DFT results

crystal & system & functional & remark & result \\
\hline
substitutional F at the Mo site 1.1 Å below the Si-terminated (112) surface of tetragonal MoSi$_2$ & F moves off-site on relaxation & RPBE on rescaled rev-vdW-DF2 geometries & the same calculation in rev-vdW-DF2 missed its lab check on pure metals; metastable, as the impurity lies over 1 eV lower away from the site & E$_{sub}$ (F from HF(g) − ½H$_2$(g), Mo to Mo(s)) 2.93 eV; ΔE$_{seg}$ (this site minus the equivalent site at 5.0 Å depth) -1.68 eV \\
B substituting for one Ru atom 0.8 Å beneath the stepped Ru(10$\bar{1}$5) surface & - & BEEF-vdW on rescaled rev-vdW-DF2 geometries & the same calculation in rev-vdW-DF2 missed its lab check on pure metals & substitution energy of B for Ru (B referenced to gas-phase BH$_3$ minus 3/2 H$_2$, Ru to solid Ru) -0.27 eV; ΔE$_{seg}$ (this site minus the equivalent site at 3.9 Å depth) -1.32 eV \\
O in place of one Si atom in the top plane of the Si-terminated C49-TiSi2(021) surface & axes a < c < b, O relaxes off the site & rev-vdW-DF2 & this method missed its lab check on pure metals; the real surface would probably be partly covered by its own adatoms & reaction energy for substituting O for Si, consuming H$_2$O(g) and releasing H$_2$(g) and Si(s) -1.13 eV; ΔE$_{seg}$ (this site minus the equivalent site at 5.4 Å depth) -2.65 eV \\
B in place of one Rh atom 1.8 Å below the Rh(100) surface & B relaxes off the site & BEEF-vdW on rescaled rev-vdW-DF2 geometries & the same calculation in rev-vdW-DF2 missed its lab check on pure metals & substitution energy of B for Rh (B referenced to gas-phase BH$_3$ minus 3/2 H$_2$, Rh to solid Rh) -0.56 eV; ΔE$_{seg}$ (this site minus the equivalent site at 3.7 Å depth) -0.88 eV \\
N substituting for one Mo atom 2.3 Å beneath the stepped Mo(321) surface & N moves off-site on relaxation & r2SCAN+rVV10 on rescaled rev-vdW-DF2 geometries & the same calculation in rev-vdW-DF2 missed its lab check on pure metals; a host atom moved far off its site & substitution energy of N for Mo (N referenced to gas-phase NH$_3$ minus 3/2 H$_2$, Mo to solid Mo) 1.29 eV; ΔE$_{seg}$ (this site minus the equivalent site at 4.0 Å depth) -1.31 eV \\
Ag_Ir in the outermost atomic layer of Ir(111) & - & BEEF-vdW on rescaled rev-vdW-DF2 geometries & the same calculation in rev-vdW-DF2 missed its lab check on pure metals & E$_f$(Ag_Ir) with respect to solid Ag and Ir 0.19 eV; ΔE$_{seg}$ (this site minus the equivalent site at 4.4 Å depth) -1.45 eV \\
single I-for-Si substitution in the terminating Ni/Si plane of NiSi(010) & lattice constants ordered b < a < c, iodine displaced from the site upon relaxation & r2SCAN+rVV10 on rescaled rev-vdW-DF2 geometries & the same calculation in rev-vdW-DF2 missed its lab check on pure metals & E$_{sub}$ (I from HI(g) − ½H$_2$(g), Si to Si(s)) -1.19 eV; ΔE$_{seg}$ (this site minus the equivalent site at 5.0 Å depth) -5.07 eV \\
Cu(110) slab with a single Ti-for-Cu substitution at 3.7 Å depth & - & r2SCAN+rVV10 on rescaled rev-vdW-DF2 geometries & the same calculation in rev-vdW-DF2 missed its lab check on pure metals & E$_f$(Ti_Cu) with respect to solid Ti and Cu 0.33 eV \\